Calculated properties

At the r2SCAN+rVV10 level, NaCaGaN2 in P2/m, No. 10 shows a total magnetic moment per atom of 0.00 μB per atom. At the r2SCAN+D4 level, As2O3 in Pc, No. 7 shows a total magnetic moment per atom of 0.00 μB per atom. According to r2SCANh, ordered PbZr0.5Ti0.5O3 in P4mm, No. 99 has a total magnetic moment per atom of 0.00 μB per atom. According to PBE, Cs4RbMnS4 in I222, No. 23 has a total magnetic moment per atom of 0.00 μB per atom. At the r2SCAN+U level, FeV3O9 in P6_3/m, No. 176 shows a total magnetic moment per atom of 0.00 μB per atom. According to r2SCAN, CrNi2H2 in C2/m has a total magnetic moment per atom of 0.00 μB per atom. According to r2SCAN+D3, NaOH in Amm2 has a total magnetic moment per atom of 0.00 μB per atom. According to r2SCAN+rVV10, Rb2CoCl4F2 in I4/mmm, No. 139 (remark: the magnetic order is undecided) has a total magnetic moment per atom of 0.00 μB per atom. At the PBE level, YH2 in Cmce shows a total magnetic moment per atom of 0.00 μB per atom. At the r2SCAN level, Ti4Ga3 in P6/mmm shows a total magnetic moment per atom of 0.00 μB per atom. According to r2SCAN, EuB2O2F4 in C2, No. 5 (remark: the magnetic order is undecided) has a total magnetic moment per atom of 0.78 μB per atom. According to r2SCAN+U+rVV10, MnBr2 in Pnnm has a total magnetic moment per atom of 0.00 μB per atom.